DFT results

1. KCu$_2$F$_8$ (I422): r2SCAN mean Bader atomic volume of potassium 19.6 Å3, mean Bader atomic volume of copper 8.7 Å3, mean Bader atomic volume of fluorine 15.0 Å3
2. Hf4Ni2Ga5 (P2/m): r2SCAN calculated E$_g$^SOC 0.00 eV
3. BaAg$_3$Cd$_2$ (P6/mmm): r2SCAN bare conduction-electron plasma energy E$_p$ 5.31 eV, smallest eigenvalue of the unscreened plasma frequency tensor 4.26 eV, energy of the lowest plasmon mode 7.91 eV, LSPR quality factor −ε′/ε″ (λ = 633 nm) 1.3, solar energy absorption of an opaque layer 27 %, visible transmittance T$_{vis}$ at a film thickness of 10 nm 40 %
4. NaHgPbAs (F$\bar{4}$3m): HSE06 calculated E$_g$^SOC 0.00 eV